{"compound": "reactant complex of the gas-phase reaction Ru(C2H5)Cp(CO) + SiH3NHSiH3 → RuH(N(SiH3)2)(C2H5)Cp(CO)", "system": "singlet; second reactant: a molecular model of an imide bridge; surface modeled: silicon nitride", "method": "PW6B95-D3(BJ)//ωB97X-D3(BJ)", "remark": "not checked against measurements", "enthalpy at 298 K relative to the separated reactants [kJ/mol]": -34.9}
{"compound": "Si(100)-(2×1), with one H on each dimer atom", "system": "band of the rock of CH3 bonded to C (mixed with the C-C stretch of CH2 bonded to C and Si; C-C stretch of CH3 bonded to C; the higher in wavenumber of 2 such; one mode per cell) at the reacting site after the step Si-H* + Si(nPr)(OMe)3 → Si-Si(nPr)(OMe)2* + MeOH, 1.2 nm² cell", "method": "DFT-PBEsol", "remark": "not checked against measurements; the product may have lower forms", "infrared intensity (per cell, field normal to the surface) [km/mol]": 1.5}